Simulation summary

- C [Fd-3m], Mg on C's site next to S on C's site, charge -1, spin 1/2, about Cs symmetry, nucleus: C with 3 C at 1.47 to 1.52 Å and 1 Mg at 1.80 Å, 2.61 Å from the atom with the most spin: PBEsol on HSE06 geometries (remark: this charge is never the stable one; probably depends on the cell's size) isotropic ¹³C hyperfine coupling a 21.3 MHz, axial ¹³C hyperfine coupling b (A∥ = a + 2b) 2.11 MHz, net spin on the atom (in its Voronoi cell) 0.026 electrons
- 3C-silicon carbide, defect pair of a B dopant on a Si site and a Si vacancy, 3C polytype, charge -1, spin 1, about Cs symmetry, nucleus: C with 3 Si at 1.84 to 1.85 Å, 3.4 Å from the atom with the most spin, mean of 2 alike: HSE06 (remark: the ground state is unsure; may be spin-contaminated) isotropic ¹³C hyperfine coupling a 56.6 MHz, axial ¹³C hyperfine coupling b (A∥ = a + 2b) 29.6 MHz, net spin on the atom (in its Voronoi cell) 0.693 electrons, net s spin on the atom (in its PAW sphere) 0.027 electrons, net p spin on the atom (in its PAW sphere) 0.338 electrons